compound	space group	system	theory	remark	computed energy band gap [eV]
monoclinic InAlPSb	P2₁/m	(001) plane strained biaxially by +2%, remaining dimensions unchanged	HSE12s	-	0.00
tetragonal La₂MnZnAs₂Se₂	P4̄m2	-	BLYP	not the ground state	0.00
YGaO3	Pm-3m	on the lattice of LaGaO3	DD-RSH-CAM	-	5.05
WMoO6	-	sheet	DFT (r2SCAN)	-	1.57
orthorhombic C₂F₆Br₅SeTa	Cmc2₁	-	DSH	-	4.78
monoclinic Ca₂AlNbO₆	C2/m	-	SCAN	-	3.92
trigonal Mo₂Re₂S₃Te₅	P3m1	under 0.5 GPa	hybrid DFT (HSE06)	-	0.00
LiNbO3-type ZnGeO₃	R3c	under 4.5 GPa	TPSSh	-	3.18
rhombohedral CdAu₄As₂	R3̄m	-	hybrid DFT (HSE06)	-	0.00
orthorhombic C₈O₄S₂	Pca2₁	-	revPBE0+SOC	-	3.05
cubic CsNa₂P	Fm3̄m	-	HSEsol	-	1.53
Ba4SbTe2I	P2	-	HSE03	-	0.98
monoclinic Sr₂Ni₂SnSi₃	Cm	-	optB86b-vdW	-	0.00
rhombohedral Zn₂SnSiO₆	R3	same cell size and shape as Zn₂SnGeO₆	HSE06@PBE	-	3.42
triclinic Zn₄HgSeTe₄	P1	(001) plane strained biaxially by +2.4%, remaining dimensions unchanged	hybrid DFT (HSE06)	-	1.33
orthorhombic Cr₂Pd₂AgAu₃	Fmmm	-	hybrid DFT (HSE06)	-	0.00